DFT results

| crystal | system | functional | remark | log10 of the uptake rate on Mo(110) over that on Si3N4 (250 °C) | log10 of the uptake rate on Mo(110) over that on Si3N4 (400 °C) | log10 of the uptake rate on Mo(110) over that on Si3N4 (550 °C) |
|---|---|---|---|---|---|---|
| bare Mo(110) vs. amorphous Si3N4, NH2 and NH densities 4.3 and 4.3 nm⁻² | initial uptake of MoCl5 after the inhibitor benzaldehyde (100 Pa; a layer with a one-molecule gap in each cell wherever it stays), gas-phase precursor at a pressure of 10 Pa | transition-state theory on r²SCAN+rVV10 (no better than guessing on published processes) | this method missed its lab check on sticking probabilities; first steps on ideal surfaces, not a film's selectivity; one patch of a glass that a learned potential made; the slab has a lower form; this approach missed its lab check on selectivity; uptake on Mo(110) may be too high; uptake on Si3N4 may be too high | 0.0 | 0.1 | 0.5 |